DFT results

We ran DFT-LDA on the (010) surface of monoclinic As2 Ga3 In1 N2 (Cm, monoclinic) (5.4 Å film) and found that its ionization potential is 5.11 eV.